First-principles data

[DFT (r2SCAN)] (001) TiSc4N5 surface (I4/m): workfunction = 2.49 eV
[DFT (r2SCAN)] AgCaSi2 (Cmcm): ρ(300 K) for 8 nm × 8 nm wire (r2SCAN, SOC-corrected where applicable) = 27.6 μΩ·cm, Drude scattering time τ at 300 K = 17.1 fs, ρ_ph(77 K) from Ziman's formula (r2SCAN, with any SOC correction) = 2.07 μΩ·cm, Drude plasma frequency calculated with r2SCAN = 4.19 eV, d ln ρ_e-ph/dT at T = 300 K (r2SCAN, SOC-corrected where applicable) = 0.385 % per K, resistivity anisotropy ρ_max/ρ_min (r2SCAN, with any spin-orbit correction) = 2.12